Simulation summary

Ba2TiNb4O9 (P4/mmm) by r²SCAN -> magnetic moment 0.00 Bohr magnetons per atom
CuAl4 (I4/mmm) by GGA-PBEsol -> magnetic moment 0.00 Bohr magnetons per atom
Hf2Ti4Os5Hg (P4/mmm) by GGA-PBEsol -> magnetic moment 0.00 Bohr magnetons per atom
Ta7Fe9Sb8 (F-43m) by r²SCAN -> magnetic moment 0.12 Bohr magnetons per atom